Simulation summary

Q: What does transition-state theory on ωB97M-V//r2SCAN+rVV10 give for the reaction [C2H2N3]* + HfCl4 → Cl* + [C2H2N3]HfCl3 at a full inhibitor layer of 1,2,4-triazole (bound by triazole + OH* → C2H2N3* + H2O; 3.4 per nm²) on amorphous SiO2 surface with an OH density of 4.1 nm⁻² (1.45 nm² surface unit cell, gas-phase pressure of 10 Pa) (remark: not checked against measurements; one patch of a glass that a learned potential made; the slab has a lower form; with estimated vibrations)?
A: The Ea,des of the gaseous product at 250 °C (Arrhenius) is 0.97 eV and the common logarithm of k_des in s⁻¹ for the volatile product at 250 °C is 9.8.